[rev-vdW-DF2//r2SCAN+rVV10] Si(100)-(2×1), with one Cl on each dimer atom, etch step Cl(g) → Cl (on the site's own Si), with the surface's Ge-Si (the named bond) parted (the first reaction of Cl• near the Si-Ge back bond of (*Ge)(*Si)SiCl2; once the site has reacted with 1 Cl2; Ge in place of one of the site's Si neighbours), 1.18 nm² cell (remark: r2SCAN+rVV10 missed its lab check on barriers; another bond may react more easily; includes the strain of a crowded layer; semilocal DFT tends to lower or remove radicals' barriers; the path was followed in a higher electronic state; the saddle may be that of another motion): activation barrier relative to the adsorbed state = 0.04 eV, activation energy of the reverse reaction = 1.97 eV
[rev-vdW-DF2//r2SCAN+rVV10] surface-fluorinated β-Ga2O3(010), 11.6 F nm⁻², ligand transfer F* + AlCl(CH3)2 → Cl* + AlF(CH3)2, which hands Cl to a top Ga atom (originally bonded to 3 F and 2 O; already with 1 Cl in place of as many F), 1.37 nm² surface cell (remark: not checked against measurements; other bonds change too; the surface is metastable, as it has a lower form): reaction energy from the separated reactants to the adsorbed products, before desorption = -1.67 eV
[r2SCAN ΔSCF on r2SCAN+rVV10 geometries] fluorinated monoclinic HfO2(-111), with 18.3 F per nm², C atom (bonded to 3 F and C; one of 2 alike) of intact adsorbed hexafluoroacetylacetone (enol), coverage 0.76 per nm² (remark: its lab check passed, but had no case like this; the surface is metastable, as it has a lower form; a bond of the surface opens): E_B(C 1s) (adsorbate-free surface E_vac = 0, calibrated to one experimental line) = 298.67 eV
[HISS] interstitial hydrogen in amorphous InGaZnO4 quenched at 3 K/ps, structure 5, 168 atoms per cell (remark: a learned potential made the glass; not checked against measurements): E_CBM − ε(+1/-1) for the lowest-energy site at each q (hydride only at q = -1) = -0.41 eV, CTL (+1/-1) depth from the CBM, most stable site at each charge = -0.41 eV
[a collision-limit estimate on PBE0-D3(BJ)] gas-phase reaction WO2Me2 → WO2Me + Me (remark: not checked against measurements): upper bound on log10(k∞/s⁻¹) at 200 °C = -18.8, upper bound on log10(k∞/s⁻¹) at 300 °C = -12.3, upper bound on log10(k∞/s⁻¹) at 400 °C = -7.8
[PBEsol] Ru-decorated Σ5 (210)[001] symmetric tilt GB in face-centred cubic Cu, solute in place of Cu, solute density per area 7.0 nm⁻² (remark: the functionals differ on the solute's moment): Ru solute magnetic moment = 0.53 μ_B
[r2SCAN] β-Si3N4, silicon vacancy neighboring an oxygen dopant on a nitrogen site, charge -3, Cs symmetry, atom: the defect's O, with 2 Si as neighbours (remark: further local modes may be missing): Einstein frequency along the stiffest axis (all other atoms fixed) = 925 cm-1, Einstein wavenumber along the intermediate principal axis (all other atoms fixed) = 522 cm-1, Einstein wavenumber along the softest principal axis (all other atoms fixed) = 344 cm-1
[r2SCAN+rVV10] amorphous SnO2 network, reaction Sn-O + HF → Sn-F + H-O of one molecule with one Sn-O bond, for one 1.93 Å Sn–O bond chosen for its low-energy transition state, attacked Sn coordinated by 5 O, leaving O by 2 Sn, Sn–O–Sn angle 141° (remark: a learned potential made the glass; other bonds change too; the molecule falls apart with no barrier; the attacked bond doesn't fully break): zero-point energy correction to the reaction energy (relative to the free gas and the empty glass) = 0.11 eV